Simulation summary

* SrPbF4 (space group R-3m, No. 166), (11-20) face, 6.3 Å thick film: HSE06@PBE calculated band-gap energy 5.83 eV
* TaWN2 (space group Imm2, No. 44): DFT (PBEsol) DOS within ~0.2 eV of EF 0.339 states/eV per atom, Fermi-surface average of vF 5.607 10⁵ m/s
* ZrMoP2 (space group Imm2, No. 44), (010) face, 6.8 Å thick film: PET-OMat-S (machine-learned potential) surface energy per unit area 1.68 J/m²
* GeSi2N4 (space group Cc), neutral N vacancy (site 4 of 4), 28-atom cell, from the pure elements: WC (remark: doubtful: it includes the strain energy of another functional's geometry) defect formation energy 5.07 eV
* Ti3VO8 (space group Cmmm), neutral H interstitial, 24-atom cell, from the pure elements: DFT (PBEsol) defect formation energy -0.30 eV
* WTe2, neutral tungsten vacancy (VW) in a sheet, 36-atom host supercell: DFT-LDA total magnetization of the cell 2 μB, highest spin moment of any atom 0.086 μB
* NaCrSe2 (space group R-3m, No. 166), (11-20) face, 7.4 Å thick film: DFT-LDA (remark: doubtful: it includes the strain energy of another functional's geometry) surface energy per unit area 0.85 J/m²
* MgCuP (space group Pnma), neutral Cu-on-P antisite, 24-atom cell: LDA+U total magnetization of the cell 0.004 μB, highest spin moment of any atom 0.000 μB
* Bi2InSbS2Te4 (space group Pm, No. 6), ultrathin sheet, 3 ML: HSE06@PBE calculated smallest direct gap 0.871 eV
* InGa2PAs2 (space group Cm, No. 8), substitutional silicon impurity at the phosphorus site (SiP), 1/5 substitution: r2SCAN meta-GGA cell parameter a 7.033 Å, unit-cell parameter b 12.20 Å, lattice parameter c 4.057 Å, avg. dopant–NN distance (4 neighbors) 2.454 Å, volume change per atom 0.530 %
* Fe3CoPdNi (space group Cm, No. 8), (010) face, 7.2 Å thick film: SevenNet-l3i5 (machine-learned potential) surface energy per unit area 2.30 J/m²
* ordered Sr1.5Ca0.5Pd2In (space group P1, No. 1): DFT-LDA mean atomic volume 23.3 Å³/atom